crystal & symmetry & system & lab value & functional & remark & result \\
\hline
orthorhombic PbBa$_3$Te$_4$ & Pmmm & - & - & r²SCAN+rVV10 & - & mass per unit volume 5.72 g/cm^3; cohesive energy of the solid 4.15 eV atom⁻¹ \\
tetragonal ZnGeN$_2$ (zinc germanium nitride) & P-4m2 & - & - & G0W0@r²SCAN (with r²SCAN's spin-orbit coupling added) & - & calculated minimum direct band gap (G0W0+SOC) 2.69 eV; calculated difference between the direct and fundamental band gaps (G0W0+SOC) 0.00 eV \\
triclinic Na$_2$SbAsSe$_4$ & P1 & - & - & r²SCAN+rVV10 & - & cell volume per atom 26.5 Å^3/atom \\
rhombohedral Ca$_7$C$_3$N$_6$F$_8$ & R-3m & - & - & r²SCANh & - & cell volume per atom 14.0 Å^3/atom \\
c-zirconium(IV) nitride & - & - & density 7.15 g/cm³ (cubic (c-Zr3N4)) & r2SCAN & - & mass per unit volume 7.04 g/cm^3; decomposition energy ΔE$_d$ (compound minus competing phases) 61 meV atom⁻¹; cohesive energy of the solid 6.92 eV atom⁻¹ \\
rhombohedral PaLaO$_4$ & R-3m & - & - & HSE06 & - & cell volume per atom 14.0 Å^3/atom \\
orthorhombic BeB$_2$CN$_4$ & Pmmn & - & - & HSE06 & - & E$_{form}$ -0.92 eV atom⁻¹ \\
cubic Ni$_3$H$_4$ & Pm-3m & - & - & r2SCAN & - & calculated band gap E$_g$ 0.00 eV \\
rhombohedral Al$_3$Si$_5$As$_3$ & R3m & - & - & r2SCAN & - & shear modulus 50 GPa; E-modulus 126 GPa \\
orthorhombic NiFe$_2$ & Cmcm & - & - & r²SCAN, quasi-harmonic to first order & - & direction-averaged linear expansion coefficient α$_L$(300 K) computed with the r2SCAN functional 9.7 ×10⁻⁶ K⁻¹; r²SCAN mean coefficient of linear thermal expansion (CLTE) between 300 and 1000 K 10.2 ×10⁻⁶ K⁻¹; average Grüneisen parameter at 300 K (r2SCAN) 1.56; (∂P/∂T)_V at 300 K (r2SCAN) 5.19 MPa/K \\
rhombohedral Hf$_3$Ca$_2$O$_8$ & R-3m & - & - & r2SCAN & - & calculated band gap E$_g$ 4.66 eV \\
GaSe & I4/mcm & - & GaSe (phase not stated): electronic permittivity 7.443 (high frequency) & r²SCAN with independent particles and HSE06's gap & - & difference in optical absorption threshold between polarizations 0.59 eV; ε$_∞$ (IPA) 9.97; theoretical maximum solar cell efficiency for a film 500 nm thick 4.4 %; optical absorption coefficient α at 589 nm 1.50 per μm \\
orthorhombic La$_2$SrSe$_2$S$_2$ & I2$_1$2$_1$2$_1$ & - & - & Meep, on r²SCAN with the gap of HSE06 & a lower bound & wire grid polarizer contrast ratio at 248 nm 66.1 dB \\
3R-cuprous aluminate & - & temperature: 500 & - & Boltzmann equation in r²SCAN & - & Tr(κ$_L$)/3 at 500 K from DFT (r2SCAN) and the Boltzmann transport equation 31.55 W m⁻¹ K⁻¹; lowest directional κ$_L$ at 500 K (r2SCAN, phonon BTE) 29.52 W m⁻¹ K⁻¹; κ$_L$,max/κ$_L$,min at 500 K (r2SCAN, BTE) 1.21; r2SCAN BTE mode-averaged phonon linewidth normalized by frequency at 500 K 4.07 %; fraction of the phonon thermal conductivity carried by interband tunneling at 500 K (r2SCAN BTE) 0.87 % \\
tetragonal Sn$_4$Ag$_3$SiP$_6$ & I-42m & temperature: 300 & - & r2SCAN & - & c-axis phonon thermal conductivity κ$_{ph}$ at T = 300 K (Boltzmann transport equation, r²SCAN meta-GGA) 0.74 W m⁻¹ K⁻¹ \\
hexagonal ordered W$_{0.5}$Mo$_{0.5}$O$_3$ & P6/mmm & temperature: 600 & - & PET-MAD, anharmonic (SCPH), on a structure that the potential relaxed and DFT didn't & - & anharmonicity measure σ^A at 600 K without zero-point motion (SCPH, machine-learned potential) 1.03 \\